PBEsol gives the (100) surface of CaCuAl (I4/mmm) (6.5 Å film) a ⟨dNN⟩ of 2.649 Å, an extent of the slab's atomic coordinates along the surface normal of 4.384 Å and a shortest interatomic distance d_min of 2.380 Å.